Computed values

| Crystal | Symmetry | Case | Theory | Remark | Result |
|---|---|---|---|---|---|
| Ca1 La2 Mg3 Ni4 | C222 | - | MACE-MPA-0 (machine-learned potential) | without LO-TO splitting | highest optical phonon frequency at Γ 290 cm⁻¹ |
| CaFeCoC2 | I-4m2 | - | HSE06 | without LO-TO splitting | highest optical phonon frequency at Γ 650 cm⁻¹ |
| Ba1 F1 Lu1 Te2 | P4/mmm | - | HSE06 | - | computed direct band gap 1.566 eV; G_VRH 29.43 GPa; Young's modulus (Voigt–Reuss–Hill average) 73.67 GPa; C11 103.7 GPa; C12 25.23 GPa; C13 12.84 GPa |
| C6H4BrNO | P2_1 | at 8 GPa | HSE06+D3 | - | maximum distance from C to its first-shell neighbors 1.401 Å; change in cell volume -28.97 % |
| L12 FePd3 | Pm-3m | spins alternating (111) planes | r²SCAN | - | crystal density 10.77 g/cc; mean nearest-neighbour (NN) spacing 2.734 Å |
| Co1 Pt12 Rh3 | P4/mmm | - | PBEsol | - | net magnetization 0.22 μB per atom |
| Cr1 F6 Ga1 In1 | C2 | - | r2SCAN+rVV10 | - | heat of formation -2.56 eV/atom |
| Hf1 Pt1 Se6 Sn1 | P3m1 | - | r2SCAN+D3(BJ) | - | atomic volume 24.3 Å³/atom |
| As1 C2 Cd1 Ti4 | P-6m2 | - | SevenNet-0 (machine-learned potential) | - | G_VRH 52.24 GPa; Young's modulus (Voigt–Reuss–Hill average) 137.2 GPa; C11 195.0 GPa; C12 88.00 GPa; C13 89.66 GPa; C33 178.0 GPa |
| Co2 Si3 Ti3 | Cmcm | +1.2% uniaxial strain along [010] | r²SCAN | - | atomic volume 13.5 Å³/atom |
| Ba1 La1 Mg2 Ni1 | P4/mmm | - | HSE06 | - | density of states N(E) averaged over approximately E_F ± 0.2 eV 0.410 states/eV per atom |
| Pt1 Ta2 | I4/mmm | - | r²SCAN | - | density of states N(E) averaged over approximately E_F ± 0.2 eV 0.931 states/eV per atom; average electron speed at the Fermi level 4.036 10⁵ m/s; C11 363.0 GPa; C12 170.8 GPa; C13 178.6 GPa; C33 406.7 GPa |
| WSi | P213 | - | r²SCAN | - | heat of formation -0.16 eV/atom |
| Co1 Zn1 | Pmmn | - | HSE06 | doubtful: it relaxed to a cell whose proportions differ from the given one's by over 8% | net magnetization 0.85 μB per atom |
| Na2UO4 | I4/mmm | - | sX-LDA | - | computed direct band gap 3.933 eV |
| Ba2 S6 Sr1 W1 | C2/m | - | HSE06 | - | heat of formation -1.44 eV/atom |